First-principles data

1. AgRhTi in C2/c: DFT-r2SCAN mean distance d_avg of the 12 nearest atoms from the Ag site 2.823 angstrom
2. AgAl6 in C2/m: DFT-r2SCAN mean distance d_avg of the 12 nearest atoms from the Ag site 2.851 angstrom
3. Ag10InSn in C2/m: DFT-r2SCAN mean distance d_avg of the 12 nearest atoms from the Ag site 2.949 angstrom
4. Ag2Ni3Co in P2/m: DFT-r2SCAN mean distance d_avg of the 12 nearest atoms from the Ag site 2.708 angstrom
5. Au2Ag2In in C2/m: DFT-r2SCAN mean distance d_avg of the 12 nearest atoms from the Ag site 2.948 angstrom
6. Ag5Ge in C2/m: DFT-r2SCAN mean distance d_avg of the 12 nearest atoms from the Ag site 2.911 angstrom